First-principles data

At the hybrid DFT (HSE06) level, beta-UO4H2 shows a calculated band gap Eg of 4.73 eV. According to r2SCAN+rVV10, SiAsSe (space group Pnna) has a CBM effective mass of 1.00 m_e.